## clean TiN(100), reaction Mo(CO)6 → Mo(CO)5* + CO* at a full inhibitor layer of methanethiol (bound by MeSH → CH3S* + ½ H2; 6.2 per nm²), 1.78 nm² supercell
optB88-vdW//r2SCAN+rVV10 results
remark: not checked against measurements; from a constrained structure, not a true saddle
ΔE‡ relative to the separated reactants: 2.90 eV
activation barrier from the adsorbed state: 3.41 eV
ETS(inhibited) − ETS(uninhibited), each at its best site: 3.72 eV

## a-SiO2 with an OH site density of 4.1 sites/nm², reaction O-H* + SiH2I2 → O-SiHI2* + H2 at a full inhibitor layer of (dimethylamino)trimethylsilane (bound by SiMe3(NMe2) + H* → SiC3H9* + C2H7N; 2.8 per nm²), 1.45 nm² supercell
optB88-vdW//r2SCAN+rVV10 results
remark: not checked against measurements; one patch of a glass that a learned potential made; the slab has a lower form
ΔE‡ relative to the separated reactants: 1.77 eV
activation barrier from the adsorbed state: 2.34 eV
ETS(inhibited) − ETS(uninhibited), each at its best site: 1.23 eV
reaction energy from the separated reactants to the adsorbed products: -0.53 eV
reaction energy between isolated reactants and isolated products: -0.53 eV

## bare (0001) face of ruthenium, reaction TiI4 → TiI3* + I* at a full inhibitor layer of aniline (bound by aniline → C6H6N* + ½ H2; 1.9 per nm²), less one molecule per cell,, 1.57 nm² supercell
r2SCAN+rVV10 results
remark: not checked against measurements; an unconfirmed saddle; other bonds change too
ΔE‡ relative to the separated reactants: -5.86 eV

## a-HfO2 with an OH site density of 6.7 sites/nm², reaction Hf(NMe2)4 → HfC8H24N4(H)* (in which the surface's O-H bond parts, with what it took from the surface in brackets; Hf(NMe2)4 = tetrakis(dimethylamido)hafnium) at a full inhibitor layer of butyl(dimethylamino)dimethylsilane (bound by SiMe2(nBu)(NMe2) + H* → SiC6H15* + C2H7N; 2.5 per nm²), less one molecule per cell,, 1.19 nm² supercell
rev-vdW-DF2//r2SCAN+rVV10 results
remark: not checked against measurements; one patch of a glass that a learned potential made
ΔE‡ relative to the separated reactants: -0.29 eV
activation barrier from the adsorbed state: 0.12 eV
reaction energy from the separated reactants to the adsorbed products: -1.34 eV

## wurtzite-structure (B4) CoO(0001) with 5.7 bridging OH per nm², standing in for the native oxide of cobalt, reaction C4H9O3P* + H* + H2O → BuPO3H2 + OH* at a full inhibitor layer of butylphosphonic acid (bound by BuPO3H2 → PC4H10O3* + H*; 2.8 per nm²), 1.40 nm² supercell
rev-vdW-DF2//r2SCAN+rVV10 results
remark: r2SCAN+rVV10 missed its lab check on layers' densities and losses; a higher saddle may lie on the way; an unconfirmed saddle; this method nearly closes the oxide's gap
ΔE‡ relative to the separated reactants: 0.75 eV

## hydroxylated (0001) face of hexagonal La2O3 at an areal OH density of 10.0 nm⁻², reaction HfCl4 → HfCl3* + Cl* at a full inhibitor layer of aniline (bound by aniline + OH* → C6H6N* + H2O; 3.3 per nm²), 1.20 nm² supercell
HSE06-D3(BJ)//r2SCAN+rVV10 results
remark: not checked against measurements; from a constrained structure, not a true saddle; other bonds change too; the slab has a lower form; the surface has many forms, and lower ones may exist; the top may be a constrained point on the way into the layer
ΔE‡ relative to the separated reactants: -0.16 eV
ETS(inhibited) − ETS(uninhibited), each at its best site: 3.40 eV

## bare Cu(111), reaction CoCp(CO)2 → Co(CO)2* + C5H5* (CoCp(CO)2 = dicarbonyl(cyclopentadienyl)cobalt) at a full inhibitor layer of aniline (bound by aniline → C6H6N* + ½ H2; 5.4 per nm²), less one molecule per cell,, 1.48 nm² cell
rev-vdW-DF2//r2SCAN+rVV10 results
remark: not checked against measurements; from a constrained structure, not a true saddle; the inhibitors move aside, over an unknown barrier
ΔE‡ relative to the separated reactants: 3.05 eV
activation barrier from the adsorbed state: 3.46 eV
ETS(inhibited) − ETS(uninhibited), each at its best site: 3.34 eV

## bare (0001) face of cobalt, reaction Ru(EtCp)2 → C14H17Ru* + H* (by C-H scission; Ru(EtCp)2 = bis(ethylcyclopentadienyl)ruthenium) at a full inhibitor layer of trimethoxy(propyl)silane (bound by Si(nPr)(OMe)3 → SiC6H15O3* + ½ H2; 1.4 per nm²), 1.47 nm² supercell
rev-vdW-DF2//r2SCAN+rVV10 results
remark: not checked against measurements; an unconfirmed saddle; the inhibitors move aside, over an unknown barrier
ΔE‡ relative to the separated reactants: 0.22 eV
activation barrier from the adsorbed state: 1.00 eV
ETS(inhibited) − ETS(uninhibited), each at its best site: 0.61 eV

## H-terminated Ge(100)-(2×1), one H per surface dimer atom, reaction Ge-H* + MoOCl4 → Ge-(MoOCl4·H)*, 1.28 nm² supercell
HSE06-D3(BJ)//r2SCAN+rVV10 results
remark: r2SCAN+rVV10 missed its lab check on barriers; a higher saddle may lie on the way
ΔE‡ relative to the separated reactants: -0.08 eV

## disordered RuO2/Ru(0001) with 3.8 OH nm⁻², a stand-in for ruthenium's native oxide, reaction MoCl5 → MoCl4* + Cl* at a full inhibitor layer of 3-hexyne (bound by hexyne → C6H10*; 0.6 per nm²), 1.57 nm² supercell
rev-vdW-DF2//r2SCAN+rVV10 results
remark: not checked against measurements; from a constrained structure, not a true saddle; its electronic state is in doubt; one patch of a glass that a learned potential made
ΔE‡ relative to the separated reactants: -1.58 eV
activation barrier from the adsorbed state: 0.03 eV
ETS(inhibited) − ETS(uninhibited), each at its best site: 0.17 eV

## bare (110) face of tungsten, reaction MoCl5 → MoCl5* (between the inhibitors) at a full inhibitor layer of CF3C2H4SH (bound by CF3C2H4SH → C3H4SF3* + ½ H2; 6.1 per nm²), less one molecule per cell,, 1.48 nm² supercell
optB88-vdW//r2SCAN+rVV10 results
remark: not checked against measurements; the inhibitors move aside, over an unknown barrier; the reference layer relaxed to a lower form; the top may be a constrained point on the way into the layer
ΔE‡ relative to the separated reactants: 0.95 eV
activation barrier from the adsorbed state: 1.60 eV

## Mo(110), with half a layer of O in threefold hollows (2×1), reaction Hf(NMe2)4 → C8H23HfN4* + H* (by C-H scission, on the surface's metal atoms; Hf(NMe2)4 = tetrakis(dimethylamido)hafnium) at a full inhibitor layer of butanethiol (bound by BuSH → C4H9S* + ½ H2; 5.0 per nm²), 1.82 nm² cell
optB88-vdW//r2SCAN+rVV10 results
remark: not checked against measurements; a higher saddle may lie on the way; an unconfirmed saddle; its electronic state is in doubt
ΔE‡ relative to the separated reactants: 2.73 eV
activation barrier from the adsorbed state: 3.67 eV
ETS(inhibited) − ETS(uninhibited), each at its best site: 4.95 eV